According to rev-vdW-DF2, CH3CH2CH3 adsorbed on the Co (0001) facet (remark: this method missed its lab check) has an adsorption energy (negative if bound) of -0.34 eV and a formation energy (against CH4(g) and H2(g)) of 0.99 eV.

At the ωB97M-V//r2SCAN+rVV10 level, BH3 adsorbed on α-cristobalite SiO2(101) with 2.4 –OSi(CH3)3 and 2.4 –OH per nm² (undissociated, 0.61 molecules/nm²) (remark: not checked against measurements; distant slab atoms move, so it may depend on the cell's size; one of several forms of this termination; counts from the monomer, though the vapour can be largely dimers; at best metastable, as a reacted form is lower in r2SCAN+rVV10) shows an adsorption energy (negative if bound) of -0.79 eV.

According to RPBE//rev-vdW-DF2, CH2NH adsorbed on the Mo (110) facet (remark: the same calculation in rev-vdW-DF2 missed its lab check) has an adsorption energy (negative if bound) of -1.77 eV and a formation energy (against CH4(g), NH3(g) and H2(g)) of 0.69 eV.

At the HSE06-D3//r2SCAN+rVV10 level, SiBr4 adsorbed on fluorinated monoclinic HfO2(-111), with 18.3 F per nm² (coverage 0.76 per nm², intact) (remark: not checked against measurements; the surface is metastable, as it has a lower form) shows an adsorption energy (negative if bound) of -0.71 eV.

At the r2SCAN+rVV10 level, Pd(acac)2 on hydroxylated α-Al2O3(0001) (15.3 bridging OH/nm²) (undissociated, 0.73 molecules/nm²) (remark: not checked against measurements) shows an adsorption energy (negative if bound) of -1.65 eV.

According to RPBE-D3//r2SCAN+rVV10, trisilylamine adsorbed on hydroxylated wurtzite ZnO(10-10), with 3.0 terminal OH, 3.0 bridging OH and 3.0 H2O per nm² (undissociated, 0.75 molecules/nm²) (remark: not checked against measurements; at best metastable, as a reacted form is lower in r2SCAN+rVV10) has an adsorption energy (negative if bound) of -0.62 eV.

At the r2SCAN+rVV10 level, tBuOH adsorbed on β-Si3N4(0001) with 6.0 NH2 and 6.0 NH per nm² (undissociated, 0.67 molecules/nm²) (remark: not checked against measurements) shows an adsorption energy (negative if bound) of -0.63 eV.

According to r2SCAN+rVV10//rev-vdW-DF2, cyclic CH2CH2CH2CH2CHCH adsorbed on the Ru(0001) surface (remark: the same calculation in rev-vdW-DF2 missed its lab check) has an adsorption energy (negative if bound) of -1.80 eV and a formation energy (against CH4(g) and H2(g)) of 4.11 eV.

According to r2SCAN+rVV10//rev-vdW-DF2, CH3 adsorbed on Al-terminated θ-CuAl2(001) precovered with 6.8 CH3 per nm² (1.46 nm² cell) (remark: the same calculation in rev-vdW-DF2 missed its lab check on clean surfaces; the surface itself rearranges) has an adsorption energy (negative if bound) of -1.73 eV and a change in adsorption energy from the clean surface (positive if weaker) of 0.37 eV.

According to r2SCAN+rVV10, SiMe2Cl2 adsorbed on bare CoSi2(111), ending in a Si-Co-Si trilayer (coverage 0.91 per nm², intact) (remark: not checked against measurements; at best metastable, as a reacted form is lower in r2SCAN+rVV10) has an adsorption energy (negative if bound) of -0.42 eV.

According to HSE06-D3//r2SCAN+rVV10, HexSH adsorbed on amorphous Si2N2O with 1.7 NH2, 3.4 OH and 3.4 NH per nm² (undissociated, 0.85 molecules/nm²) (remark: not checked against measurements; one small patch, and a learned potential made the glass; the surface is metastable, as it has a lower form) has an adsorption energy (negative if bound) of -0.90 eV.

At the rev-vdW-DF2 level, CH3 on MeCp-covered Ir(111) (MeCp coverage 1.9 nm⁻²) (supercell area of 1.61 nm²) (remark: this method missed its lab check on clean surfaces) shows an adsorption energy (negative if bound) of -2.21 eV.

At the rev-vdW-DF2 level, ethanol on the clean Cu(111) surface (undissociated, 1.14 molecules/nm²) (remark: the same calculation in r2SCAN+rVV10 missed its lab check) shows an adsorption energy (negative if bound) of -0.48 eV.

According to r2SCAN+rVV10, HCl adsorbate on a clean RuAl(110) substrate (undissociated, 1.00 molecules/nm²) (remark: this method missed its lab check; at best metastable, as a reacted form is lower in r2SCAN+rVV10) has an adsorption energy (negative if bound) of -0.49 eV.

According to RPBE-D3//r2SCAN+rVV10, HfCl4 on fluorinated cubic bixbyite In2O3(111) at 10.1 F nm⁻² (undissociated, 0.56 molecules/nm²) (remark: not checked against measurements; one of several forms of this termination; a bond of the surface opens) has an adsorption energy (negative if bound) of -1.35 eV.

According to r2SCAN+rVV10, Sn(NMe2)4 adsorbed on Si(100)-(2×1), with one OH and one H on each dimer, and every OH on the same side of the row (undissociated, 0.85 molecules/nm²) (remark: not checked against measurements; at best metastable, as a reacted form is lower in r2SCAN+rVV10) has an adsorption energy (negative if bound) of -1.19 eV.

At the r2SCAN+rVV10 level, atomic O adsorbed on GaN(0001), with H on three in four of the top Ga atoms (areal density of adsorbates: 0.95 nm⁻²) (remark: not checked against measurements; the slab has an unscreened polarization field; at best metastable, as a reacted form is lower in r2SCAN+rVV10; a bond of the surface opens) shows an adsorption energy (negative if bound) of -2.11 eV and an adsorption energy (against half a free O2 molecule) of 0.73 eV.

According to HSE06-D3//r2SCAN+rVV10, MoCl5 adsorbed on 4H-SiC(0001), with one OH on each top Si atom (coverage 1.02 per nm², intact) (remark: not checked against measurements; the gap nearly closes, so it's sensitive to the cell and method; an idealized termination) has an adsorption energy (negative if bound) of -0.61 eV.

At the r2SCAN+rVV10 level, CoCp2 adsorbed on hydroxylated anatase TiO2(001), with 4.7 terminal OH per nm² (coverage 0.78 per nm², intact) (remark: not checked against measurements; the gap nearly closes, so it's sensitive to the cell and method; the real surface's reconstruction is left out) shows an adsorption energy (negative if bound) of -1.24 eV.

According to rev-vdW-DF2//r2SCAN+rVV10, HfCp(NMe2)3 adsorbed on Ge(100)-(2×1), with one Cl on each dimer atom (undissociated, 0.78 molecules/nm²) (remark: not checked against measurements; the gap nearly closes, so it's sensitive to the cell and method; at best metastable, as a reacted form is lower in r2SCAN+rVV10) has an adsorption energy (negative if bound) of -0.62 eV.

According to RPBE-D3//r2SCAN+rVV10, Hf(NMe2)4 adsorbed on bare α-MoO3(010) (undissociated, 0.77 molecules/nm²) (remark: not checked against measurements; the gap nearly closes, so it's sensitive to the cell and method) has an adsorption energy (negative if bound) of -1.55 eV.

According to RPBE-D3//r2SCAN+rVV10, SiMe3(NHSiMe3) adsorbed on AlN(0001), with NH2 on three in four of the top Al atoms and NH3 on the rest (undissociated, 1.00 molecules/nm²) (remark: not checked against measurements; the slab has an unscreened polarization field) has an adsorption energy (negative if bound) of -0.65 eV.

At the ωB97M-V//r2SCAN+rVV10 level, SiMe4 adsorbed on Si0.5Ge0.5(100)-(2×1), with one Cl on each dimer atom (undissociated, 0.82 molecules/nm²) (remark: not checked against measurements; one random arrangement of the alloy) shows an adsorption energy (negative if bound) of -0.32 eV.

At the rev-vdW-DF2 level, (CH3)3CNH2 adsorbed on the Si-terminated (112) surface of tetragonal MoSi2 (remark: this method missed its lab check) shows an adsorption energy (negative if bound) of -1.37 eV and a formation energy (against CH4(g), NH3(g) and H2(g)) of 1.23 eV.

At the RPBE//rev-vdW-DF2 level, MoO2Cl* on the Mo/N-terminated β-Mo2N(001) surface (remark: the same calculation in rev-vdW-DF2 missed its lab check) shows an adsorption energy (negative if bound) of -3.86 eV and a formation energy (against Mo(s), HCl(g), H2O(g) and H2(g)) of -2.56 eV.

According to rev-vdW-DF2, the enol of 2,4-pentanedione on the clean platinum (111) surface (undissociated, 0.94 molecules/nm²) (remark: the same calculation in r2SCAN+rVV10 missed its lab check) has an adsorption energy (negative if bound) of -1.15 eV.

At the r2SCAN+rVV10 level, Mo(CO)6 adsorbate on a clean TiN(100) substrate (undissociated, 0.86 molecules/nm²) (remark: this method missed its lab check) shows an adsorption energy (negative if bound) of -1.65 eV.

According to RPBE-D3//r2SCAN+rVV10, adsorbed NO on hydroxylated bixbyite-type Y2O3(111), 3.1 bridging OH/nm² (undissociated, 0.52 molecules/nm²) (remark: not checked against measurements) has an adsorption energy (negative if bound) of -0.17 eV.

According to rev-vdW-DF2//r2SCAN+rVV10, AlMe2Cl adsorbed on hydroxylated hexagonal La2O3(0001), with 10.0 OH per nm² (undissociated, 0.83 molecules/nm²) (remark: not checked against measurements; one of several forms of this termination; counts from the monomer, though the vapour can be largely dimers; the surface is metastable, as it has a lower form) has an adsorption energy (negative if bound) of -2.51 eV.

According to RPBE//rev-vdW-DF2, F(ads) as an atomic adsorbate on Al-terminated Al3Ti(110) (remark: the same calculation in rev-vdW-DF2 missed its lab check) has an adsorption energy (negative if bound) of -4.92 eV and a formation energy (against HF(g) and H2(g)) of -1.24 eV.

At the rev-vdW-DF2 level, SiBr3Cl adsorbed on Si-terminated Mo3Si(110) (remark: this method missed its lab check) shows an adsorption energy (negative if bound) of -0.63 eV and a formation energy (against HCl(g), SiH4(g), HBr(g) and H2(g)) of -3.66 eV.

At the rev-vdW-DF2//r2SCAN+rVV10 level, HNMe2 adsorbed on bare β-Ga2O3(010) (coverage 0.73 per nm², intact) (remark: the surface is metastable, as it has a lower form) shows an adsorption energy (negative if bound) of -2.08 eV.